Pd5GaP (space group P4/mmm) (gap: HSE06) was studied in r²SCAN, with independent particles, where its absorber thickness for OD = 3 at λ = 193 nm equals 72 nm, its film refractive index at 193 nm equals 1.72 and its film extinction coefficient at 193 nm equals 1.48. Within r²SCAN+rVV10, hafnium zirconium nitride (Hf2ZrN4) (space group Cmcm, orthorhombic) is found to have a formation energy per atom of -1.9 eV atom⁻¹. silver indium telluride (AgIn5Te8) (space group P-42m, tetragonal) was studied in an optimally tuned hybrid (PBE-based), where its tuned percentage of short-range HF exchange equals 31.0 % and its Wannier function spread (tuning orbital) equals 3.47 Å². double perovskite Ba2YSbO6 (space group Fm-3m, cubic) was studied in HSE, where its static k value equals 24. Experimentally, Ba2YSbO6 (Fm-3m) has a static permittivity of 25 (cubic). In4Se3S (space group P63mc, hexagonal) was studied in r²SCAN, where its calculated energy gap equals 1.0 eV. hafnium zirconium nitride (Hf3ZrN2) (space group C2/m, monoclinic) was studied in r²SCAN, where its modulus of rigidity (G) equals 99 GPa and its modulus of elasticity equals 251 GPa. Within G0W0@r²SCAN (with r²SCAN's spin-orbit coupling added), Th3WN6 (space group Cmc21) is found to have a calculated smallest direct gap from G0W0 with spin-orbit coupling of 3.52 eV and a calculated G0W0+SOC direct–fundamental gap difference of 0.20 eV. Within r²SCAN+rVV10, Ba2RhCu intermetallic (space group P63/mmc, hexagonal) is found to have a spin polarization of the current (negative for minority spin) of 0.00 %, an rms group velocity of electrons at the Fermi energy of 4.24 10⁵ m/s, a ħω_p (minimum over directions) of 1.76 eV, a bulk resistivity times mean free path, ρ_0λ of 52.3 10⁻¹⁶ Ω m², a ρλ figure of merit along the optimum axis of 35.9 10⁻¹⁶ Ω m² and a ρλ along the worst axis of 67.7 10⁻¹⁶ Ω m². Within Boltzmann equation in PET-MAD, on a structure that the potential relaxed and DFT didn't, with S's mass set to 74.9, ZnS (space group F-43m) (temperature: 300, mass of: S, mass: 74.9) is found to have an orientationally averaged κ_ph at room temperature from the BTE with a machine-learned force field and an artificial mass for one element of 25.92 W m-1 K-1, a lattice thermal conductivity along the most conductive direction at room temperature from the Boltzmann transport equation (machine-learned potential, atomic mass of one element changed) of 25.92 W m-1 K-1, a Boltzmann-transport lattice thermal conductivity κ_l along the poorest-conducting direction at room temperature from a machine-learned force field after mass substitution on one element of 25.92 W m-1 K-1, a κ_lat anisotropy (max/min) at room temperature from the phonon BTE using an ML potential, with mass substitution on one element of 1.00, a directionally averaged lattice thermal conductivity of the isotopically pure crystal at room temperature from the Boltzmann transport equation using a machine-learned interatomic potential, with a modified mass for one element of 27.61 W m-1 K-1 and a mean frequency-normalised phonon broadening at room temperature from Boltzmann transport using an ML force field with one element's atomic mass artificially changed of 0.75 %. calciotantite (CaTa4O11) was studied in r²SCAN, where its formation energy per atom equals -3.2 eV atom⁻¹. the Mo (310) surface was studied in r²SCAN, where its surface energy σ equals 3.4 J/m^2. Experiment gives Mo (bcc, Im-3m) a mean surface energy of 2.2 J/m². Within DD-RSH-CAM with spin-orbit coupling, ZnSc2O4 (space group Fd-3m) is found to have a calculated bandgap difference (lowest direct − fundamental, DD-RSH-CAM) of 0.00 eV.